WC gives the (010) surface of SrCaAuAl in Amm2 (8.7 Å film) an E_vac − E_F of 2.90 eV.

r²SCAN predicts that a (100) film of Mo2RuNi (about 8 Å thick ({110} on the underlying tetragonal axes), with Pt for the outermost Ni) has an E_vac − E_F of 4.65 eV.

LDA gives a film with its surfaces parallel to the (010) planes of Pd₆Cu₅Ge (thickness: approx. 13 Å, indexing: ordered cell) an E_vac − E_F of 5.04 eV.

PBEsol predicts that a (0001)-oriented surface of Fe₇Co₂ in P-3m1 (film 14.6 angstroms in thickness) has an E_vac − E_F of 4.04 eV.

PBEsol gives a (001)-oriented surface of Ti₄MoC₄ in I4/m (film 4.3 angstroms in thickness) an E_vac − E_F of 3.92 eV.

HISS+SOC predicts that the (100) surface of La2Pd2Cu in Immm (9.1 Å film) has an E_vac − E_F of 2.95 eV.

PBEsol gives a (110)-oriented surface of YSc₂Ni₃ in P4/mmm (film 6.8 angstroms in thickness) an E_vac − E_F of 3.47 eV.

PBEsol predicts that a (10-10)-oriented surface of Mg₃Ru₂PtSn₃ in P-62m (film 19.4 angstroms in thickness) has an E_vac − E_F of 4.16 eV.